First-principles data

ZrTeHI (R3m, no. 160)
functional: r²SCAN-L
hole mass (harmonic mean over directions): 0.728 m_e

RbLiZnO2 (C2/m)
functional: GAM
hole mass (harmonic mean over directions): 1.490 m_e

Sc₃InGa₄O₁₂ (C2/m, no. 12)
functional: r²SCAN+D3(BJ)
hole mass (harmonic mean over directions): 1.591 m_e

GeBi₂Se₄ (R3m, no. 160)
functional: DFT-LDA
remark: doubtful: the gap is so narrow that the bands may be inverted
hole mass (harmonic mean over directions): 0.227 m_e

FeC6Sn2N6 (P-3), sheet, 1 layer
functional: DFT-LDA
remark: doubtful
hole mass (harmonic mean over directions): 2.864 m_e

SnS₂ (R3̄m, no. 166)
functional: PBEsol+D3(BJ)
hole mass (harmonic mean over directions): 1.561 m_e

ordered Na₀.₇₅Li₀.₂₅S (C222, no. 21)
functional: HSE06 hybrid DFT
remark: doubtful
hole mass (harmonic mean over directions): 1.059 m_e

InSe3 (P1)
functional: mTASK
remark: doubtful
hole mass (harmonic mean over directions): 1.028 m_e

TaMoReS₆ (Cm, no. 8)
functional: BEEF-vdW
hole mass (harmonic mean over directions): 1.321 m_e

Cu₂ZnSiS₃Se (Cm, no. 8)
functional: SCAN+rVV10
hole mass (harmonic mean over directions): 0.589 m_e

GaAl₄As₄Sb (C2, no. 5)
functional: EV93
hole mass (harmonic mean over directions): 0.259 m_e

MoTe₂ (P6̄m2, no. 187), nanosheet, 2 layers
functional: DFT-LDA
remark: doubtful
hole mass (harmonic mean over directions): 6.061 m_e

SiSe₂ (P4̄m2, no. 115), nanosheet, 1 layer
functional: SCAN+rVV10
hole mass (harmonic mean over directions): 0.523 m_e

Li3SbO4 (P2/c)
functional: LAK
remark: doubtful
hole mass (harmonic mean over directions): 2.036 m_e

Mo₄S₅Se₂Te (Pm, no. 6), nanosheet, 3 layers
functional: DFT-LDA
hole mass (harmonic mean over directions): 1.637 m_e

Ca₃PClI₂ (P4/mmm, no. 123)
functional: DFT (PBEsol)
hole mass (harmonic mean over directions): 0.314 m_e
shear modulus (Hill average): 22.96 GPa
Young's modulus (Hill average): 57.03 GPa
elastic constant C11: 90.68 GPa
elastic constant C12: 14.91 GPa
elastic constant C13: 9.85 GPa